Computed values

formula; space group; system; theory; remark; result
GaHo₂Sb₄; P4̄m2; -; r²SCAN+rVV10; -; volume 26.4 Å³/atom
Ga₃Sc₄Si; Pmm2; -; r2SCAN; -; "mean linear thermal expansion at 300 K in the full quasi-harmonic approximation by r2SCAN 11.1 10⁻⁶/K; share of the positive part of the expansion at 300 K that modes with a negative Grüneisen parameter cancel, by r2SCAN 0.00 %"
NbTa₂; Fmmm; -; r2SCAN; -; magnetic moment 0.00 μB/atom
IrMn₃Ta₂; R3̄m; -; r2SCAN; -; "largest atomic moment 2.94 μB; magnetisation 0.00 T; size of the spin polarisation at Fermi level 0.00 %; lead of parallel spins over the best other order -63 meV per magnetic atom"
KSbO2; C2/c; -; HSE06; -; "computed least direct gap 2.91 eV; computed band gap with spin-orbit coupling 2.91 eV"
AgCuInGaTe4; I-4; interstitial O; r²SCAN+rVV10, against HSE06's band edges; -; "defect's acceptor level, above the valence-band top 0.83 eV; defect's deepest level, from the nearer band edge 0.28 eV"
CrBrCl₂; C2/m; -; r²SCAN+rVV10; the magnetic order is undecided; magnetic moment 0.75 μB/atom
Pb3TiO5; P21/m; neutral O vacancy, O-rich; r2SCAN; -; formation energy 3.68 eV
TiSiO4; Cmmm; (331) surface; r2SCAN; -; surface energy 1.09 J/m2
Cr₄₇MoC₄₈; P6̄2m; -; r2SCAN; metallic, and in good metals electrons carry most of the heat; "Debye mean of the sound speeds 6.89 km/s; highest sound speed in any direction 11.41 km/s; lowest sound speed in any direction 5.72 km/s; acoustic impedance of a polycrystal 67.9 MRayl; least lattice thermal conductivity at 300 K by Cahill's model 1.82 W/(m K)"
SnIn₂Se₄; C2/m; V_In[0] defect; r²SCAN+rVV10; -; change of the net moment by a vacancy 0.00 μB
Al16Ti7OsO40; Fmm2; (011) surface; r2SCAN; -; surface energy 1.07 J/m2